Q: What does rev-vdW-DF2 give for ScF3 in R-3c (remark: has imaginary modes)?
A: The ΔE(Pm-3m − this structure) is 0.002 eV atom⁻¹.